First-principles data

We ran r2SCAN meta-GGA on a K dopant on a Si site in Ni1 Si2 [Fm3̄m] and found that its net Bader charge of potassium is 0.54 e, its magnetic moment on the K atom is 0 μB, its relaxation volume is 15.9 Å³, its minimum K-Ni distance is 2.55 Å and its minimum K-Si distance is 2.81 Å.

We ran HSE06 on r2SCAN geometries on an In atom (with a share of the trapped electrons; neighbours O at 2.09, 2.24 and 2.26 Å; nearest metal Zn at 2.54 Å; 1.81 Å from the defect) at an O vacancy (charge 0; the missing O was bonded to 2 In, 1 Ga and 1 Zn; nearest metals Zn at 1.4 Å, In at 1.8 Å, In at 2.3 Å, Ga at 2.7 Å and Ga at 3.8 Å) in a-In–Ga–Zn–O with cation ratio In:Ga:Zn = 2:3:1 (remark: such values missed their lab check, which had only other elements; a learned potential made the glass) and found that its ¹¹⁵In quadrupole coupling C_Q (eQV_zz/h) is -444 MHz and its quadrupolar asymmetry parameter ηQ is 0.51.

When the C-C pair (C_O–C_O) in ordered Hf₀.₅Zr₀.₅O₂ [Pc] (polar orthorhombic phase, Hf and Zr in alternate (001) planes, charge -1, spin 1/2, on the O site with 2 Hf and 2 Zr at a mean 2.19 Å and the O site with 2 Hf and 2 Zr at a mean 2.19 Å, about C1 symmetry, nucleus: Hf with 6 O at 2.05 to 2.26 Å and 1 C at 2.33 Å, 3.57 Å from the atom with the most spin) is calculated with r2SCAN on HSE06 geometries (remark: hardly checked against measurements for such a metal; this charge is never the stable one; the orbital term is left out, and may be large; the isotropic part lacks core polarization), the A_iso(¹⁷⁷Hf) is 67.2 MHz and the dipolar ¹⁷⁷Hf hyperfine coupling constant T (A∥ = a_iso + 2T) is 3.61 MHz.

We ran r2SCAN meta-GGA on Re hopping between interstitial positions in B2 Ti1 [P6/mmm] and found that its Bader charge of Re in the lowest-energy configuration is -0.66 e, its Re magnetic moment in the lowest-energy configuration is 0 μB, its defect relaxation volume in the ground state is 27.6 Å³, its shortest Re-B distance in the lowest-energy state is 1.95 Å and its shortest Re-Ti distance in the lowest-energy state is 2.51 Å.

When RuCl2(CO)3 adsorbed on Ru/Si-terminated CsCl-type RuSi(110) precovered with 3.1 N(CH3)2 per nm² (0.97 nm² cell) is calculated with r2SCAN+rVV10//rev-vdW-DF2 (remark: the same calculation in rev-vdW-DF2 missed its lab check on clean surfaces; the surface itself rearranges), the chemisorption or physisorption energy (negative if bound) is -3.48 eV and the adsorption energy relative to that on the clean surface (positive = destabilized) is -0.11 eV.

When a shorted capacitor of polar (Pca21) Hf0.5Zr0.5O2 (001) between Mo(110) electrodes (8 cation planes thick, ordered alloy, bcc Mo strained to fit the film, abrupt single-domain model, polarization counted from cubic fluorite, with Pt in place of the metal of the electrode's first plane at its top interface, polarized toward the top interface) is calculated with TASK on r2SCAN+rVV10 geometries (remark: the same calculation in HSE06 missed its lab check; an electrode reconstructed), the electron SBH at the interface on the tail side of the polarization vector is 2.19 eV, the electron barrier Φe at the interface with positive bound polarization charge is 3.67 eV, the Schottky barrier for holes ΦBp (P away from the contact) is 3.20 eV and the Schottky barrier for holes ΦBp (P toward the contact) is 1.72 eV.

We ran r2SCAN meta-GGA on cleavage on the (100) plane of TiSi2 [Cmcm] (C49 structure, axes a < c < b, a cut that shares one atomic plane's atoms between the two sides, with 1 Ti and 1 Si per cell outermost on one side and 1 Ti and 3 Si per cell on the other) and found that its P-wave modulus perpendicular to the plane is 289 GPa.

When an O atom (bonded to 3 Ga; 2.08 Å from the defect) at an O vacancy (charge +2; the missing O was bonded to 3 Ga; nearest metals Ga at 2.4 Å, Ga at 2.7 Å, Ga at 2.8 Å, Ga at 3.0 Å and Ga at 3.0 Å) in a-Ga₂O₃ is calculated with r2SCAN meta-GGA (remark: not checked against measurements; a learned potential made the glass; without the cell's charged background, about 0.2 eV higher per unit of positive charge; with the core hole its sign may differ), the initial-state O 1s core-level shift (CLS) from the mean O binding energy in the defect-free film is 0.60 eV and the O 1s binding energy shift in the initial-state approximation, relative to the same atom without the defect is 0.45 eV.

We ran RPBE on rescaled r2SCAN geometries (VASP) on interstitial F atom at an intrinsic stacking fault (ISF) on (111) in Au [Fm3̄m] (relative to its lowest site in the bulk) (remark: not checked against measurements) and found that its site energy at 0.0 Å from the fault center with 6 Au neighbors is 0.011 eV.

When grain boundary diffusion of N along the Σ3(112)[11̄0] symmetric tilt boundary of fcc Ir is calculated with DFT (PBEsol) (remark: the same calculation in r2SCAN missed its lab check), the activation energy for diffusion along [11̄0] (including any defect formation energy) is 0.58 eV, the activation energy for diffusion along [111̄] (including any defect formation energy) is 1.57 eV, the activation energy in the easiest direction minus the bulk value is -1.52 eV and the lowest grain-boundary diffusion activation energy relative to bulk, including the segregation energy is -2.35 eV.

We ran ωB97M-V/C-PCM//B3LYP-D4 on Sn–O bond rupture of the Sn(OH)₃–OGa(OH)₂(H₂O) cluster by water-solvated HF₂⁻ (model for oxides of In, Ga, Zn or Sn, as in IGZO or ITO) (3 further explicit waters, etchant at 1 mol/L, a path on which the metal first binds the new group) (remark: this method missed its lab check; the metal has fewer neighbors than in many solids, so may react far more easily than its film; the metal may hold too few waters; ωB97M-V's barriers on metals are below measured ones; forms with a further bridge, which can be much lower, were left out) and found that its activation free energy at 25 °C (largest rise from the reactants or any earlier minimum) is 39.1 kJ mol⁻¹ and its log10(k_Eyring/s⁻¹) per bond at 25 °C with 1 mol/L etchant is 5.9.

We ran HSE06 ΔSCF on a Si atom (bonded to 2 O at 1.63 Å, 1 N at 1.71 Å and 1 S at 2.10 Å; bonded to the added S; 2.7 Å into the amorphous Si4O5N2 from the interface) at an N dangling bond (backed by two Si) with S in place of the N (charge 0; 4.0 Å into the amorphous Si4O5N2 from the interface) in a stack of Si₄O₅N₂/Si(001) stack (remark: atoms' shifts narrowly missed their lab check; one small model of the interface; the frozen core made Si's shifts 12% too large in test molecules) and found that its Si 2p binding energy shift with respect to the same atom without the defect is 0.03 eV.

When a Zn atom (neighbours O at 1.89, 1.90 and 1.99 Å; nearest metal Ga at 3.02 Å; 4.55 Å from the defect) at an O vacancy with one H 2.1 Å away (charge 0; as H on metal; the missing O was bonded to 1 Ga and 3 Zn; the metals nearest to the vacant site are Ga at 1.7 Å, Zn at 2.1 Å, Zn at 2.4 Å, Zn at 2.4 Å and Zn at 3.3 Å) in amorphous ternary oxide containing gallium and zinc in a mole ratio of 1 to 2 is calculated with r2SCAN meta-GGA (remark: not checked against measurements; a learned potential made the glass; it may ionize in a larger cell; the isotropic part lacks core polarization; this form is never the stable one in HSE06), the ⁶⁷Zn Fermi contact coupling constant is 31.3 MHz, the principal value of A(⁶⁷Zn) with the smallest magnitude is 30.7 MHz, the ⁶⁷Zn hyperfine principal value (intermediate in magnitude) is 31.1 MHz and the ⁶⁷Zn hyperfine tensor eigenvalue of greatest magnitude is 32.2 MHz.

When the N-N pair (N_O–N_O) in m-ZrO₂ (charge +1, spin 1/2, on the O site with 3 Zr at a mean 2.09 Å and the O site with 3 Zr at a mean 2.09 Å, about C1 symmetry, nucleus: Zr with 6 O at 2.09 to 2.27 Å and 1 N at 2.22 Å, 3.03 Å from the atom with the most spin) is calculated with r2SCAN on HSE06 geometries (remark: the isotropic part is numerically unsure by about 3 MHz; the isotropic part lacks core polarization; in a test radical the isotropic part was over 25% off the all-electron value), the isotropic ⁹¹Zr HFCC is -54.8 MHz.

We ran HSE06 hybrid DFT on missing O atom near the interface of amorphous SiO₂ with amorphous InGaZnO₄, atomistic model 2 (0.5 Å into the amorphous InGaZnO4 from interface 2) (remark: one site in one model; one charge is only metastable; the defect moves or rebonds away from this site; a lower structure may be missing; this method missed its lab check) and found that its trap energy ET − EV for the +2/+1 transition, with respect to the a-InGaZnO₄ valence band is 4.69 eV.

We ran PBE0-D3(BJ)/SMD//B3LYP-D4 on the aqueous cleavage of the Si-O bond of Si(CH3)(OH)2-OSi(OH)3 (a cluster model of a low-k organosilicate) by H2PO4⁻ (3 further explicit waters, etchant at 1 mol/L, associative path) (remark: this method missed its lab check) and found that its free energy of the pre-reaction complex with respect to the isolated reactants at 25 °C is -20.7 kJ mol⁻¹, its activation free energy from the separated reactants to the first transition state (Si–O bond formation) at 25 °C is 52.8 kJ mol⁻¹, its ΔG of the adduct intermediate with respect to the separate reactants at 25 °C is 49.5 kJ mol⁻¹, its free energy of the second transition state (Si–O bond breaking and hydrogen transfer) with respect to the isolated reactants at 25 °C is 65.8 kJ mol⁻¹ and its Gibbs free energy change from the separated reactants to the product complex at 25 °C is -11.3 kJ mol⁻¹.

When the etch step *TiF3 + *F → TiF4(g) (the Ti is an adatom, and takes F from the terrace) on Ti(0001) with a terrace F density of 7.6 per nm² (1.19 nm² cell) is calculated with r2SCAN+rVV10 (remark: r2SCAN+rVV10's magnetism here may be an artefact), the zero-point energy correction to the barrier height is -0.01 eV and the zero-point contribution to ΔE_rxn to the separated products is -0.01 eV.

We ran RPBE//r2SCAN+rVV10 on the reaction Si-H* + Sb(NMe2)3 → Si-Sb(NMe2)2* + HNMe2 (ligand exchange on a hydrogen-ended surface) on H-terminated Si(100)-(2×1) with one H per dimer atom (1.18 nm² cell) (remark: not checked against measurements; includes a rearrangement after desorption) and found that its desorption energy of the volatile product is -0.91 eV.

We ran ωB97M-V/C-PCM//B3LYP-D4 on the aqueous oxidation of the Si-As bond of SiH2(OH)-AsH2 (a cluster model of arsenic-doped silicon) by H2O2 with HCl (3 further explicit waters, etchant at 1 mol/L, its parts already together, multistep oxidation) (remark: this method missed its lab check; the change with temperature is unreliable) and found that its log10 of the Eyring rate constant per bond (s⁻¹) at 80 °C and 1 M preassociated etchant is -0.9.

When the band of the Si-N stretch of NH bonded to Hf and Si (mixed with the motion of the slab's own bonds; twist of NH2 bonded to Hf and Si; 2 modes per cell) at the reacting site before the step N-Hf(NH2)(NMe2)2* + NH3 → N-Hf(NH2)2(NMe2)* + HNMe2 (earlier: Hf(NMe2)4 binds at N-H and loses NMe2 as HNMe2, then NH3 replaces the grafted group's NMe2 with NH2, releasing HNMe2) on β-Si₃N₄(0001) surface terminated with 6.0 NH₂ and 6.0 NH per nm² (1.5 nm² cell) is calculated with rev-vdW-DF2 (remark: not checked against measurements), the IIR per cell (E ⊥ surface) is 95 km/mol.

When Si₂H₆* scission to SiH₃SiH₂* + H* on Si-terminated PtSi (011) (axis convention b < a < c) precovered by 5.1 F nm⁻² (1.58 nm² cell) is calculated with optB88-vdW//rev-vdW-DF2 (remark: the same calculation in rev-vdW-DF2 missed its lab check on clean surfaces' barriers; any barrier to entering the layer is left out), the transition-state energy referenced to the vapour-phase reactant is -0.07 eV.

We ran r2SCAN + one-dimensional multiphonon theory with HSE06 coupling on the Mg-vacancy pair (Mg_Si–Vac_O) in alpha-quartz SiO₂ [P3₂21] (net spin 0 μB at charge +2 and 1 μB at charge +1, in a metastable form at charge +1) (remark: it has rearranged away from the named sites; an unsure charge correction; one vibration describes it poorly; from an extrapolated curve; other routes probably dominate; such values missed their lab check badly, and real capture can be far faster) and found that its electron trapping cross-section at 300 K, direct multiphonon mechanism, trap charge +2 before capture is 6.7e-16 cm².

We ran rev-vdW-DF2 + harmonic transition-state theory on outdiffusion of hydrogen at the ZrSi₂(021) surface with Si termination (axes c < a < b, the most weakly bound atom of an adsorbed layer of 9.8 H atoms/nm² (6 per cell), with the others left on the surface, from its most stable site up to 2.58 Å deep to that on the surface, no tunneling) (remark: not checked against measurements) and found that its log₁₀(k/s⁻¹) at 200 °C is 10.9, its log₁₀(k/s⁻¹) at 300 °C is 11.3 and its log₁₀(k/s⁻¹) at 400 °C is 11.6.

When the elementary step SiCl₄* → SiCl₃* + Cl* on δ-phase Ni₂Si(100) in the b < a < c axis setting (Ni termination) with Si pre-adsorbed at 15.3 per nm² (1.05 nm² cell) is calculated with rev-vdW-DF2 (remark: this method missed its lab check on clean surfaces' barriers; it binds differently on the clean surface; the clean surface's value is doubtful), the ΔETS relative to the clean surface (gas-phase reference for both) is 0.76 eV.